DFT results

According to mTASK, a sheet of Mo2SSe2Te [Cm] (2 layers) (remark: doubtful) has an ionization energy of 5.13 eV.
According to SevenNet-l3i5 (machine-learned potential), the (100) surface of PtNi3 [I4/mmm] (5.4 Å film) has a surface energy of 2.29 J/m².
According to r2SCAN meta-GGA, CuHg2GaTeS3 [Cm, monoclinic] has a formation energy of -0.37 eV per atom.
According to HSE12s, the (100) surface plane of LaIrSn3 [I4mm, tetragonal] (9.5 Å film) has a work function of 4.19 eV.